a (110) superlattice of perovskite SrTiO3 and BaTiO3, 1 and 1 cation planes in turn, stress-free, space group Pm by DD-PBE0 on r2SCAN+rVV10 geometries (remark: not checked against measurements) -> theoretical VBM–CBM gap 3.52 eV
W(CO)6 adsorbed on fluorinated α-Al2O3(0001), with 15.3 bridging F per nm², coverage 0.73 per nm², intact by r2SCAN+rVV10 -> shortest nonbonded O···Al distance between adsorbate O and surface Al 3.37 Å